## MoCuSi2 [P4/nmm]
DFT (r2SCAN) results
ΔH_f: -0.31 eV per atom

## RhSc3B2 [P6_3/mmc, no. 194]
DFT (r2SCAN) results
crystallographic density D_x: 4.65 g cm⁻³
formation energy with respect to competing phases: 302 meV/atom
cohesion energy: 5.50 eV per atom
total density of states (TDOS) at E_F: 0.70 per eV per atom

## Nb2SrO5 [I4/mmm, no. 139]
DFT (r2SCAN) results
ΔH_f: -2.98 eV per atom

## tetragonal Fe2B [I4/mcm, no. 140]
DFT (r2SCAN) results
bulk modulus B: 240 GPa
experiment: bulk modulus 164 GPa

## BeB9O16H3 [P1, no. 1]
DFT (r2SCAN) results
formation energy with respect to competing phases: 47 meV/atom
cohesion energy: 6.18 eV per atom

## Ba2LaF7 [Immm], (031) surface
DFT (r2SCAN) results
E_surf: 0.43 J/m^2

## MoBr2F2 [Cmce, no. 64]
r²SCAN+U+rVV10 results
volume per atom: 23.3 Å³/atom

## Zr6SnSi2 [P21/m]
DFT (r2SCAN) results
volume per atom: 20.9 Å³/atom